DFT results

compound	symmetry	system	method	remark	result	experiment
hexagonal SrHOCl	P63mc	(11-20)-plane biaxial strain: +2.25%	GGA-PBEsol	-	average volume per atom 19 Å^3/atom	-
monoclinic Rb2PdPtO4	C2	C2 ordering	GGA-PBEsol	doubtful: it relaxed to a cell whose proportions differ from the given one's by over 8%	calculated electronic band gap 0.0 eV	-
tetragonal Ag4WO5	I4/m	(001)-plane biaxial strain: -1%	GGA-PBEsol	-	average volume per atom 13 Å^3/atom	-
trigonal Ir7Ni2	P-31m	at the lattice parameters of Co7Ni2	PBEsol+DMFT	-	largest lasting magnetic moment of any d shell in the paramagnetic regime 0.078 μB; max. instantaneous d moment 1.024 μB; ratio of the quasiparticle effective mass to the band mass 1.090	-
AgMnTe2	R3m	-	HSE	not the ground state	calculated electronic band gap 0.0 eV	-
GaB2N2P	P3m1	-	DFT-LDA	-	calculated electronic band gap 0.5 eV	-
orthorhombic MnFe2Co2	Fmm2	-	MEAM (force field)	-	min. optical phonon freq. at Γ (imag. as negative) 45.38 cm⁻¹	-
Ga2In4As3Sb3	P3m1	-	r²SCAN	-	single-crystal elastic constant C44 23.88 GPa; Poisson's ratio (Voigt–Reuss–Hill average) 0.271; empirical-model Hv 4.101 GPa; polycrystalline longitudinal sound velocity 3.973 km s⁻¹; aggregate shear-wave velocity VS 2.225 km s⁻¹; Debye temperature ΘD from the average sound velocity 237.3 K	-
tetragonal Pb2SnTi3O9	P4/mmm	at a pressure of 6 GPa	MACE-MPA-0 (machine-learned potential)	-	average volume per atom 12 Å^3/atom	-
Ba2Pt3AuSn4	P-4m2	-	GGA-PBEsol	-	N(E) within ~0.2 eV of EF 0.491 states/eV per atom	-
MnCo2Ni9	I4/mmm	I4/mmm order with 56% unlike pairs	r²SCAN	-	net spin moment 1.2 μ_B/atom	-
cubic SnO2 (tin dioxide)	Fd-3m	shear strain of +4.5% between the [110] and [001] directions	r²SCAN	-	effective mass of electrons 0.34 m₀	unstrained SnO2 (P42/mnm): electron mass = 0.3 m_e (density-of-states)